Q: What does HSE06 on r²SCAN geometries give for a Ga atom (bonded to 4 O; 3.82 Å from the defect) at interstitial H (charge -1; as H on metal; nearest metals Ga at 1.6 Å, Zn at 1.8 Å, Ga at 3.0 Å, Zn at 3.2 Å and Ga at 3.3 Å) in underdense amorphous InGaZnO4 of density 5.24 g/cm³ (remark: such values missed their lab check; a learned potential made the glass; usually not the lowest form at this charge)?
A: The ⁷¹Ga quadrupole coupling C_Q (eQV_zz/h) is 10.3 MHz.